crystal  space group  system  method  remark  surface energy [J/m2]
(110) NaPtRhO$_4$ surface  Imma  -  DFT-r2SCAN  may be polar  1.4
Y2NbC2  P-3m1  (01-13) surface  r2SCAN+rVV10  -  1.3
(210) PaB$_{12}$ surface  Fm$\bar{3}$m  -  DFT-r2SCAN  -  3.1
(010) HfSnO$_4$ surface  Pmmm  -  DFT-r2SCAN  may be polar  1.4